First-principles data

formula  space group  method  result
Sc3SI4Br3  #156  r²SCAN+rVV10  normalized first moment of the occupied Br 4p projected density of states about the VBM -2.54 eV
Cs2SnAs2Se9  #4  r²SCAN+rVV10  normalized first moment of the occupied As 4s projected density of states about the VBM -10.86 eV; arsenic 4p occupation number per atom 2.9; selenium 4p occupation number per atom 4.4; normalized first moment of the occupied Se 4p projected density of states about the VBM -2.62 eV
CsTaVS5  #2  r²SCAN+rVV10  normalized first moment of the occupied S 3p projected density of states about the VBM -2.92 eV
K2TlAgBr4  Cmcm  r²SCAN+rVV10  normalized first moment of the occupied Ag 4d projected density of states about the VBM -2.00 eV; bromine 4p occupation number per atom 5.6; normalized first moment of the occupied Br 4p projected density of states about the VBM -1.28 eV
CeAg2Se3  P21/m  r²SCAN+rVV10  normalized first moment of the occupied Se 4p projected density of states about the VBM -2.59 eV
CsAgUS3  #63  r²SCAN+rVV10  normalized first moment of the occupied U 5f projected density of states about the VBM -0.79 eV; sulfur 3p occupation number per atom 4.7; normalized first moment of the occupied S 3p projected density of states about the VBM -2.96 eV
Cs4Ga2Se5  P-1  r²SCAN+rVV10  normalized first moment of the occupied Se 4p projected density of states about the VBM -1.28 eV
GaMo3S6  #44  r2SCAN  normalized first moment of the occupied S 3p projected density of states about the VBM -3.92 eV